Q: What does PBEsol on r2SCAN+rVV10 geometries give for an orthorhombic (Pca2_1) Hf₀.₅Zr₀.₅O₂(001) ferroelectric capacitor with Mo(110) electrodes at zero bias (8 cation planes thick, ordered alloy, bcc Mo strained to fit the film, abrupt single-domain model, polarization counted from cubic fluorite, with 1/2 O removed and 1/2 F added for each outermost cation at its top interface) (remark: not checked against measurements; such voltages were far off in lab checks, mostly with the wrong sign)?
A: The built-in voltage (top electron barrier minus bottom, at zero displacement field) is 0.01 V.